Computed values

Crystal; Symmetry; System; Method; Remark; Result
hydroxylated (111) surface of bixbyite-type In2O3 with a bridging OH coverage of 3.4 nm⁻²; -; "Hf atom (in C6H18HfN3; bonded to 3 N, and to 2 O of the surface) of the adsorbed product of the step O-H* + Hf(NMe2)4 → O-Hf(NMe2)3* + HNMe2, coverage 0.56 per nm²"; HSE06 ΔSCF on r²SCAN+rVV10 geometries; "not checked against measurements; the product may have lower forms; less sure for a transition metal in a compound"; shift of the Hf 4f7/2 core-electron binding energy (CEBE) from that of Hf bonded to 4 N in an isolated Hf(NMe2)4 molecule -0.57 eV
bare amorphous InGaZnO4 surface; -; "etch step *In + *OH + HCl(g) → *In-Cl + H2O(g) (HCl turning OH into H2O, with its Cl going to In; once the site has reacted with 1 HCl), 1.16 nm² cell"; HSE06-D3(BJ)//r²SCAN+rVV10; "not checked against measurements; one patch of a glass that a learned potential made; the reference surface relaxed to a lower form"; adsorption energy before reaction (negative if bound) -0.63 eV
bare molybdenum(110); -; "bis(acetylacetonato)dioxomolybdenum adsorbed on a full inhibitor layer of acetylacetone (enol) (bound by Hacac → C5H7O2* + ½ H2; 3.3 per nm²), 1.54 nm² cell, gas at 10 Pa"; transition-state theory on r²SCAN+rVV10; "not checked against measurements; with estimated vibrations"; log10 θ_mol,eq (fractional, non-reactive) at 250 °C -7.0
a-HfO2/a-SiO2 interface with a nearby oxygen vacancy; -; 3.1 Å into the amorphous SiO2 from interface 1, at a site bonded to 2 Si; HISS; "one site in one model; the same calculation in HSE06 missed its lab check"; "U_eff = E(q+1) + E(q−1) − 2E(q) at q = +1 -1.08 eV; U_eff = E(q+1) + E(q−1) − 2E(q) at q = 0 2.86 eV; U_eff = E(q+1) + E(q−1) − 2E(q) at q = -1 0.65 eV"
monoclinic HfO2(-111) hydroxylated to 2.3 bridged and 2.3 terminal OH groups/nm²; -; "Hf atom (in Br3Hf; bonded to 3 Br, and to 3 O of the surface) of reacted HfBr4 (split into Br3Hf (on Hf and O) and Br (on Hf)), coverage 0.76 per nm²"; HSE06 ΔSCF on r²SCAN+rVV10 geometries; "its lab check passed, but had no case like this; other products may be lower; less sure for a transition metal in a compound"; Hf 4f7/2 CLS relative to the substrate component 0.91 eV
amorphous SiO2 with a surface OH density of 4.1 nm⁻²; -; "C atom (in C12H33HfN4; bonded to 2 H, N and C; C-N 1.48 Å, C-C 1.52 Å) of reacted Hf(NEtMe)4 (turned into C12H33HfN4 (with H from the slab, on O)), coverage 0.69 per nm²"; r²SCAN+rVV10; "one small patch, and a learned potential made the glass; the surface is metastable, as it has a lower form; other products may be lower"; "C–H bond length 1.09 Å; height along the surface normal, measured from the adsorbate-free slab's topmost heavy atom 0.7 Å"
Rh4/Cu(100); -; lowest flat-lying form; r²SCAN+rVV10; -; "d_min(Rh-Rh) in the cluster 2.48 Å; shortest bond length to surface Cu 2.51 Å; total Bader charge of the cluster -0.62 e; net Hirshfeld spin moment of the cluster 4.0 μ_B; binding energy of the cluster to the surface, relative to the free cluster in the same frozen geometry (positive if bound) 10.55 eV"
a-InZnO (In:Zn = 1:1); -; "In atom (neighbours O at 2.05, 2.07, 2.09 and 2.13 Å; nearest metal In at 3.11 Å; 2.18 Å from the defect) at an O vacancy (charge +1; the missing O was bonded to 3 In; nearest metals In at 2.2 Å, In at 2.2 Å, In at 2.4 Å, Zn at 3.2 Å and Zn at 3.4 Å)"; r2SCAN meta-GGA; "not checked against measurements; a learned potential made the glass; it may ionize in a larger cell; this method's Ga and In couplings were 30 to 70% too small in two measured radicals; the isotropic part lacks core polarization; this form is never the stable one in HSE06"; "A_iso(¹¹⁵In) 1152 MHz; ¹¹⁵In hyperfine interaction along the principal axis of weakest coupling 1113 MHz; ¹¹⁵In HFCC (intermediate-magnitude principal component) 1120 MHz; ¹¹⁵In hyperfine coupling tensor principal component (largest in magnitude) 1223 MHz"
wz-AlN:Ca,Si with 8.33% Ca and 8.33% Si as percentages of all cation sites; -; (0001) film at +1% biaxial strain, one quasi-random Al40Ca4Si4N48 cell; r2SCAN meta-GGA; not checked against measurements; "static dielectric constant perpendicular to c at fixed strain 8.62; c-axis static dielectric constant, strain-clamped 10.14"
bare tungsten(110); -; "reaction [C5H7O2]* + Mo(MeCp)(CO)2(NO) → [C5H7O2]Mo(MeCp)(CO)(NO)* + CO (Mo(MeCp)(CO)2(NO) = dicarbonyl(methylcyclopentadienyl)(nitrosyl)molybdenum) at a full inhibitor layer of acetylacetone (enol) (bound by Hacac → C5H7O2* + ½ H2; 2.7 per nm²), 1.48 nm² cell"; optB88-vdW//r²SCAN+rVV10; not checked against measurements; ΔEr for forming the adsorbed products from the non-interacting reactants 1.06 eV
Ru(EtCp)(dmpd) adsorbed on Ru(10-15) precovered with 11.8 H per nm²; -; 1.69 nm² cell, dmpd: 2,4-dimethylpentadienyl; rev-vdW-DF2; this method missed its lab check on clean surfaces; "Ead (negative = bound) -2.80 eV; change in E_ads with respect to the pristine surface (positive = less strongly bound) 1.32 eV"
perovskite SrTiO3 with 4 La for Sr and 4 Sc for Ti in 8 formula units; -; one quasi-random cell, stress-free, space group P1, pseudocubic axes a ≤ b ≤ c; GGA-PBEsol; "not checked against measurements; the cell is polar, so this may be a frozen ferroelectric's response; omits the quantum motion that keeps real SrTiO3 non-polar; includes local shifts around the defects"; P_ion (formal charges) 11.6 μC/cm2
the reaction SiH3N(C(CH3)(NCH(CH3)2))(CH(CH3)2)* → iPr-amd* + SiH3* on Co/Si-terminated CoSi(100); -; iPr-amd: N,N'-diisopropylacetamidinate; harmonic transition-state theory on optB88-vdW//rev-vdW-DF2; "the same calculation in rev-vdW-DF2 missed its lab check on barriers; a lower path, on which other bonds change too, may exist; it probably has a faster way to split"; "log₁₀ of the forward rate constant kf (s⁻¹) at 200 °C -4.2; log₁₀ of the forward rate constant kf (s⁻¹) at 300 °C -1.3; log₁₀ of the forward rate constant kf (s⁻¹) at 400 °C 0.7; log10(k_rev/s⁻¹) at 300 °C, per site at unit coverages -5.7; log10 of the reaction probability per gas-surface collision at 300 °C -0.2"
H-passivated Si(001)-2×1; -; "gain peak (mostly the Si-H stretch of SiH bonded to Ge and two Si) in the infrared difference spectrum (after less before, reacting groups only, field normal to the surface, 20 cm-1 line width) of the step H* + H* → H2(g) (with one atom from each of two neighbouring top atoms that aren't dimerised (SiH-H and GeH-H); each site atom also has an outer H), 2.4 nm² cell"; r²SCAN+rVV10; the product may have lower forms; harmonic normal-mode frequency 2158 cm-1
gas-phase ligand exchange between MoO2F2 and SiH2Cl2 to form MoH(O)2F and SiHCl2F; -; -; ωB97M-V//ωB97X-D3(BJ); not checked against measurements; "enthalpy of reaction at 298 K -23.8 kJ mol⁻¹; ΔGr at 1 bar and 100 °C -28.1 kJ mol⁻¹; ΔGr at 1 bar and 200 °C -29.3 kJ mol⁻¹; ΔGr at 1 bar and 300 °C -30.5 kJ mol⁻¹; ΔGr at 1 bar and 400 °C -31.6 kJ mol⁻¹"
an extra In atom in amorphous Ta2O5; -; charge +1, Fermi level at mid-gap, mean over cells' lowest sites; HSE06 on r²SCAN geometries; "not checked against measurements; a learned potential made the glass"; solution energy relative to a free In atom -2.72 eV
WSi2; I4/mmm; Cu migration by the vacancy mechanism, on Si's site, paired with a vacancy of Si; RPBE on r²SCAN geometries; "the same calculation in r2SCAN missed its lab check; may not be converged with the cell's size"; activation energy for diffusion with a frozen-in vacancy concentration 0.99 eV